Simulation summary

Ba2ZrTiO6 (Fm-3m, #225) | r2SCAN meta-GGA | magnetic moment per atom: 0.00 Bohr magnetons per atom
Mg8Zn3SnTe12 (P1, #1) | DD-r²SCANH with spin-orbit coupling | calculated E_gap: 2.25 eV
Ti2SnC MAX phase (P63/mmc) | r2SCAN meta-GGA | elongation of the equilibrium morphology: 1.21 | equilibrium morphology flatness: 1 | Wulff area fraction of the main facet family: 46 % | weighted surface energy of the Wulff shape: 1.735 J m⁻² | formation energy E_f of 5 nm NPs: -0.594 eV atom⁻¹ | sphericity (Wulff construction): 0.94
WCo7 (P-6m2, #187), Fe_i center | r2SCAN meta-GGA (remark: with one Co atom pushed out of its site) | ΔV on adding one Fe atom: 26.4 Å^3
InZr3N2 (P63/mmc, #194), (10-11) facet | r2SCAN meta-GGA | surface energy: 1.65 J m⁻²
Gd3InO6 (R-3, #148) | HSE06 hybrid DFT | calculated E_gap: 4.98 eV
W2NCl9 (P21/c, #14), start: HSE06 | G₀W₀@HSE06 (with r²SCAN's spin-orbit coupling added) | minimum direct G0W0 band gap with spin-orbit coupling (HSE06 starting point): 3.15 eV | smallest vertical gap relative to the band gap Eg, both from HSE06-based G₀W₀ with spin-orbit effects included: 0.00 eV
Pt3Ge4 (R-3m, #166) | r2SCAN meta-GGA | ρ_calc: 11.77 g/cm³ | E_hull (compound itself excluded from the hull): 54 meV atom⁻¹ | E_coh: 5.02 eV atom⁻¹ | DOS(EF): 0.29 per eV per atom
Hf2CoIn (Fm-3m), (110) surface | r²SCAN+rVV10 | surface energy: 1.78 J m⁻²
In3AlP4 (P-43m, #215) | G₀W₀@r²SCAN (with r²SCAN's spin-orbit coupling added) | calculated lowest direct energy gap at the G0W0 level including spin–orbit interaction: 2.10 eV | calculated offset of the smallest direct gap above the band gap in G0W0 with SOC: 0.00 eV
Cu2Ge3O8 (C2/m, #12), (100) facet | r2SCAN meta-GGA (remark: on (100), next to Cu and O) | activation barrier Ea for H2(ads) dissociation calculated with the r2SCAN functional: 0.64 eV | energy barrier for dissociating gaseous H2 on the surface (r²SCAN): 0.545 eV | energy of dissociatively adsorbed H2 with adjacent fragments, using the r²SCAN functional: 0.28 eV | H2 dissociation TS energy (r2SCAN): 0.54 eV
Bi2MgO5 (Pbca, #61), (102) facet | r2SCAN meta-GGA | surface energy: 0.88 J m⁻²
Sc3CP (Cmcm, #63) | r2SCAN meta-GGA | magnetic moment per atom: 0.00 Bohr magnetons per atom
Mn3As (Cmcm, #63) | r2SCAN meta-GGA | formation energy of the most stable exchange antisite pair: 2.47 eV
Hf3SnN2 (P63/mmc) | r2SCAN meta-GGA | heat of formation: -1.38 eV atom⁻¹
W44Mo20O (Cm, #8), ISPIN = 1 | r2SCAN meta-GGA | atomic volume: 15.7 Å³ per atom
Hf4N (Pm-3m, #221) | r2SCAN meta-GGA | ρ_calc: 13.32 g/cm³ | E_hull (compound itself excluded from the hull): 82 meV atom⁻¹ | E_coh: 6.81 eV atom⁻¹ | DOS(EF): 0.86 per eV per atom
zircon-type TbAsO4 | r2SCAN meta-GGA | elastic shear modulus: 59 GPa | modulus of elasticity: 156 GPa
LuAg2GaAl8S16 (I-4m2, #119) | HSE06 hybrid DFT | calculated band-gap energy (incl. SOC): 2.80 eV | ρ_calc: 3.13 g/cm³ | E_hull (compound itself excluded from the hull): 72 meV atom⁻¹
BiMg4Al3Cr4S16 (P2/m, #10) | r2SCAN meta-GGA | K0: 82 GPa
Sc4C2I5 (C2/m, #12) | r²SCAN+rVV10 | atomic volume: 25.5 Å³ per atom
Zr2PtAl3 (P63/mmc) | r2SCAN meta-GGA | atomic volume: 17.2 Å³ per atom
YMoO3 (Pnma, #62) | r²SCAN+U+rVV10 | atomic volume: 12.3 Å³ per atom
CuPS (Pnma, #62) | HSE06 hybrid DFT | calculated E_gap: 0.57 eV
YAl3N4 (Cm, #8) | G₀W₀@r²SCAN (with r²SCAN's spin-orbit coupling added) | calculated lowest direct energy gap at the G0W0 level including spin–orbit interaction: 4.69 eV | calculated offset of the smallest direct gap above the band gap in G0W0 with SOC: 0.59 eV
Mo2Pd3 (C2/m, #12) | r2SCAN meta-GGA | magnetic moment per atom: 0.00 Bohr magnetons per atom
zircon-type ZrSiO4 | r²SCAN+rVV10 | heat of formation: -3.48 eV atom⁻¹; vs measured: formation enthalpy -2033.4 kJ/mol (zircon)
Ga4As3P (P-43m, #215) | r²SCAN+rVV10 | elongation of the equilibrium morphology: 1 | equilibrium morphology flatness: 1 | Wulff area fraction of the main facet family: 96 % | weighted surface energy of the Wulff shape: 0.91 J m⁻² | formation energy E_f of 5 nm NPs: -0.291 eV atom⁻¹ | sphericity (Wulff construction): 0.914
Sr2Sb2O7 (Imma, #74) | r2SCAN meta-GGA | heat of formation: -2.33 eV atom⁻¹
Li16Mn7TiTe8O48 (R3, #146) | r²SCAN+U | calculated E_gap: 1.79 eV
Y2Hf2N3 (C2/m, #12) | r2SCAN meta-GGA | surface energy of the most stable facet and termination in the N-rich limit: 1.33 J m⁻² | work function of the most stable termination of the lowest-energy surface in the N-rich limit: 3.04 eV
BeCdSi2P4 (I-4, #82) | derived from a search for surface states (r²SCAN+rVV10) (remark: may differ on a face or cut of like energy) | bulk bandgap retention at the surface with a semilocal functional: 80 %